DFT results

monoclinic HfO2 (space group P21/c), Tc on Hf's site, charge +2, spin 1/2, about C1 symmetry by PBEsol on HSE06 geometries -> spin population summed over all Hf atoms 0.03 electrons, spin population summed over all O atoms 0.27 electrons, spin population summed over all Tc atoms 0.71 electrons